[r2SCAN+rVV10] non-crystalline SiO₂ of normal mass density from a bond-switching simulation, reaction Si-O + HBr → Si-Br + H-O of one molecule with one Si-O bond, reactant complex, one 1.63 Å Si–O bond chosen for a low-energy product, attacked Si bonded to 4 O, leaving O bonded to 2 Si at 133° to the reacting bond (remark: the glass is a bond-switching model): QTAIM charge of the attacked Si center = 3.26 e, Bader charge of the leaving oxygen = -1.62 e, Bader charge of the bromine from the molecule = -0.18 e, AIM charge on the hydrogen atom being transferred = 0.18 e